Calculations on monoclinic Pd8SbAs2 [C2/m] with r²SCAN yield a resistivity times mean free path along worst axis of 22.9 ×10⁻¹⁶ Ω m². Calculations on rhombohedral InZn3Pd4 [R-3m] with r²SCAN yield a resistivity times mean free path along worst axis of 9.15 ×10⁻¹⁶ Ω m². Calculations on tetragonal ZrMgSc2C [P4/mmm] with r²SCAN yield a resistivity times mean free path along worst axis of 29.0 ×10⁻¹⁶ Ω m². With r²SCAN, we obtain for rhombohedral AgPt2PdBa6 [R3] a resistivity times mean free path along worst axis of 41.9 ×10⁻¹⁶ Ω m². Calculations on tetragonal GaZn4Ag4 [I4/mmm] with r²SCAN yield a resistivity times mean free path along worst axis of 11.9 ×10⁻¹⁶ Ω m². Calculations on tetragonal Sn3Pt4PdSr2 [P-4m2] with r²SCAN yield a resistivity times mean free path along worst axis of 25.5 ×10⁻¹⁶ Ω m². Calculations on tetragonal Fe2TbSi2 [I4/mmm] with r²SCAN yield a resistivity times mean free path along worst axis of 26.0 ×10⁻¹⁶ Ω m² and a spin polarisation of current of 87 %. Calculations on monoclinic SnPdNb2 [P21/m] with r²SCAN yield a resistivity times mean free path along worst axis of 33.7 ×10⁻¹⁶ Ω m². Calculations on orthorhombic Sn8Ga3In3 [Immm] with r²SCAN yield a resistivity times mean free path along worst axis of 13.8 ×10⁻¹⁶ Ω m². With r²SCAN, we obtain for SrZnSi2 [Cmcm] a resistivity times mean free path along worst axis of 64.7 ×10⁻¹⁶ Ω m². With r²SCAN, we obtain for rhombohedral Fe9Hf2Y [R-3m] a resistivity times mean free path along worst axis of 25.4 ×10⁻¹⁶ Ω m² and a spin polarisation of current of 19 %. Calculations on tetragonal Zn5AuNi4 [P4/mmm] with r²SCAN yield a resistivity times mean free path along worst axis of 12.2 ×10⁻¹⁶ Ω m². With r²SCAN, we obtain for tetragonal IrRh2Co [I4/mmm] a resistivity times mean free path along worst axis of 10.9 ×10⁻¹⁶ Ω m². With r²SCAN, we obtain for orthorhombic Pd4SrP2 [Cmmm] a resistivity times mean free path along worst axis of 19.1 ×10⁻¹⁶ Ω m². With r²SCAN, we obtain for rhombohedral Ga2CoFe4 [R-3m] a resistivity times mean free path along worst axis of 11.5 ×10⁻¹⁶ Ω m² and a spin polarisation of current of 74 %. With r²SCAN+U+rVV10, we obtain for Ag2PbCuBr6 [P1] a resistivity times mean free path along worst axis of 313 ×10⁻¹⁶ Ω m² and a spin polarisation of current of -69 %. With r²SCAN, we obtain for tetragonal GaLaSi [I41md] a resistivity times mean free path along worst axis of 47.4 ×10⁻¹⁶ Ω m². Calculations on MgFeGe4 [I4/mcm] with r²SCAN yield a resistivity times mean free path along worst axis of 89.7 ×10⁻¹⁶ Ω m². With r²SCAN, we obtain for tetragonal PtYBa [P4/nmm] a resistivity times mean free path along worst axis of 18.6 ×10⁻¹⁶ Ω m² and a spin polarisation of current of 2 %. Calculations on tetragonal Au2Ag2ZrMg2Sc [P-4m2] with r²SCAN yield a resistivity times mean free path along worst axis of 12.7 ×10⁻¹⁶ Ω m². With r²SCAN, we obtain for Sr3Ga3Al [C2/m] a resistivity times mean free path along worst axis of 62.3 ×10⁻¹⁶ Ω m². Calculations on orthorhombic PtIrMo2 [Pmmm] with r²SCAN yield a resistivity times mean free path along worst axis of 10.4 ×10⁻¹⁶ Ω m². With r²SCAN, we obtain for Sc2RuAl3 [R-3m] a resistivity times mean free path along worst axis of 13.4 ×10⁻¹⁶ Ω m². With r²SCAN, we obtain for tetragonal SnInZn2Sr [I4mm] a resistivity times mean free path along worst axis of 42.6 ×10⁻¹⁶ Ω m². Calculations on tetragonal In5CoNd [P4/mmm] with r²SCAN yield a resistivity times mean free path along worst axis of 31.1 ×10⁻¹⁶ Ω m². Calculations on tetragonal CuHoSb2 [P4/nmm] with r²SCAN yield a resistivity times mean free path along worst axis of 58.1 ×10⁻¹⁶ Ω m². With r²SCAN, we obtain for tetragonal Os2BaP2 [I4/mmm] a resistivity times mean free path along worst axis of 47.2 ×10⁻¹⁶ Ω m². Calculations on LaPdSb [P63/mmc] with r²SCAN+rVV10 yield a resistivity times mean free path along worst axis of 112 ×10⁻¹⁶ Ω m². Calculations on monoclinic PtPdBa3 [C2/m] with r²SCAN yield a resistivity times mean free path along worst axis of 63.8 ×10⁻¹⁶ Ω m². With r²SCAN, we obtain for hexagonal Bi3ZnZr5 [P63/mcm] a resistivity times mean free path along worst axis of 31.3 ×10⁻¹⁶ Ω m². With r²SCAN, we obtain for SrLaAu3 [Cmcm] a resistivity times mean free path along worst axis of 49.6 ×10⁻¹⁶ Ω m². With r²SCAN, we obtain for orthorhombic Sn2RhLa3 [Pnma] a resistivity times mean free path along worst axis of 444 ×10⁻¹⁶ Ω m².